Computed values

Cl substituting for Si at the metastable form of the coincidence interface of C54 TiSi2(001) with N-terminated TiN(111) (substituting on the most open Si site, one solute atom per 1.38 nm², matched at 7:19 surface cells, rotated by 4.2°, TiN strained by -3.1% and -3.6%, with a the shortest axis and c the longest) was studied in r2SCAN meta-GGA (remark: not checked against measurements; an idealized interface, with no sites tried inside the TiN; the clean interface may be only metastable), where its energy change on moving the solute from a substitutional site in bulk TiSi2 to the segregation site equals -1.39 eV.

Within RPBE, P replacing Si at the bcc Ta(110)/C54 TiSi2(001) coincidence interface (area per solute atom 1.18 nm², surface unit cell ratio 6:15, rotation angle 10.7°, Ta strain 1.6% and 0.2%, axis convention a < b < c) (remark: not checked against measurements; an idealized interface, with no sites tried inside the Ta) is found to have a segregation energy at the most stable site, relative to a substitutional site in bulk TiSi2 (negative = favorable segregation) of -0.28 eV.